DFT results

a slab model of the orthorhombic Pca21 Hf₀.₅Zr₀.₅O₂ (001) surface (free-standing, 6 cation layers) (polarization along c, alternating Hf and Zr planes, 1×2 supercell, 1 O²⁻ moved from the negative to the positive surface per 53 Å² cell) was studied in HSE06 on r2SCAN+rVV10 geometries (remark: not checked against measurements; it may have no barrier to the lower form; rough, as the bare film leaves this phase; only metastable), where its energy change from the bare film (per pair of charges put on the faces, negative if favorable) equals 2.424 eV. Within r2SCAN+rVV10, a freestanding HfO₂ membrane with (100) faces and 8 cation layers, derived from the tetragonal P42/nmc polymorph (hkl in the 3.6 × 3.6 × 5.2 Å cell setting, NH-for-O substitution at 1 per 37 Å² on each face) (remark: not checked against measurements; the film left that phase as it relaxed, and what it became depends on the search; rough, as the bare film leaves this phase) is found to have an energy change from the bare film (per O replaced by NH, taking up NH3 and giving off H2O, negative if favorable) of 1.186 eV. Within LDA on r2SCAN+rVV10 geometries, a slab model of the orthorhombic Pca21 ZrO₂ (001) surface (free-standing, 4 cation layers) (c as the polar axis, 1×2 slab, 1 O²⁻ removed from the negative side and placed on the positive side in each 53 Å² cell) (remark: not checked against measurements; it may have no barrier to the lower form; rough, as the bare film leaves this phase; only metastable) is found to have an energy change from the bare film (per pair of charges put on the faces, negative if favorable) of 1.779 eV.